Ti3Ir2NiInAl2 (Amm2), (010) surface, 12.5 Å film
functional: r²SCAN
surface energy per unit area: 2.8 J/m2

Ca6Al2O (C2/m)
functional: GGA-PBEsol
D(E) averaged from about 0.4 eV below to about 0.4 eV above E_F: 0.723 states/eV per atom

La2ZnSi (P21/m), (010) surface, 10.3 Å film
functional: r²SCAN
D(E) averaged from about 0.2 eV below to about 0.2 eV above E_F: 0.889 states/eV per atom

MoPtNi2 (Pnma), Al substituting for Pt, 1 in 8
functional: r²SCAN+SOC
D(E) averaged from about 0.4 eV below to about 0.4 eV above E_F: 0.750 states/eV per atom

B1 CdSe, substitutional Nb impurity at the Cd site, 1/16 substitution
functional: MACE-MPA-0 (machine-learned potential)
substitution energy E_sub: -0.1 eV

rock-salt ZrN (Fm-3m), neutral H interstitial, 32-atom cell
functional: rev-vdW-DF2
D(E) averaged from about 0.4 eV below to about 0.4 eV above E_F: 0.312 states/eV per atom

Al₄NAs₃ (C2, monoclinic), neutral As vacancy (site 2 of 2), 48-atom supercell
functional: HSE12s
D(E) averaged from about 0.4 eV below to about 0.4 eV above E_F: 0.130 states/eV per atom

Zr₄C₃P (R3̄m, rhombohedral), neutral N at an interstitial site, 32-atom cell, μ_i = μ_i(pure element)
functional: PET-OMat-S (machine-learned potential)
formation energy E_f: 1.7 eV